DFT results

We ran r²SCAN on a Si atom occupying a P lattice site (Si_P) in a sheet of MgP2SnS6 (substituted fraction x = 1/6) and found that its lattice constant a is 6.324 Å, its height between the outermost atoms is 3.410 Å, its mean distance from the doped site to its 4 nearest neighbours is 2.142 Å and its change in area per atom is -1.134 %.

When TaW2C3 (Pm) is calculated with r²SCAN, the density of states within about 0.4 eV of the Fermi level is 0.445 states/eV per atom.

We ran PW91 on a (0 0 1)-oriented surface of rock-salt titanium nitride (thickness t = 10.6 Å) and found that its work function is 2.96 eV. As measured, TiN (Fm-3m) has a work function of 4.7 eV.

When a (0001)-oriented surface of scandia (P-3m1) (thickness t = 5.6 Å) is calculated with GGA-PBE, the electron affinity is 3.08 eV.

When a (0 0 1)-oriented surface of ordered RuGe0.5Si0.5 (P2_1) (thickness t = 4.8 Å) is calculated with PET-OMat-S (machine-learned potential), the surface energy is 1.95 J/m2.

We ran PBE+D3(BJ) on a sheet of MoReS2Se2 (Cm) (1L) and found that its mean distance to the nearest neighbour is 2.431 Å, its height between the outermost atoms is 3.496 Å, its lattice constant a is 3.153 Å and its lattice constant b is 5.581 Å.

We ran GGA-PBEsol on a (1 1 1)-oriented surface of cubic lead(II) fluoride (thickness t = 6.8 Å) and found that its ionization energy is 6.49 eV.

We ran PET-OMat-S (machine-learned potential) on Mo2Pt3Pd (Pmm2) and found that its energy of formation is -0.32 eV/atom.

When a sheet of 4H-tin disulfide (2 monolayers) is calculated with PBEsol+D3(BJ), the ionization energy is 6.62 eV. Experimentally, SnS2 (P-3m1) has an ionisation energy of 6.44 eV (single crystal, 300 K, slight surface contamination, possible band bending, XPS).

When a (11-20)-oriented surface of CuPt-ordered In0.5Ga0.5As (R3m) (thickness t = 8.4 Å) is calculated with GGA-PBE, the ionization energy is 4.95 eV.

We ran HSE06@PBE on a (110) film of strontium fluoride (film thickness ~8 Å) and found that its calculated band gap is 7.57 eV.

When a sheet of GeTe3S (Cm) (2 monolayers) is calculated with rev-vdW-DF2, the cleavage energy is 0.37 J/m2.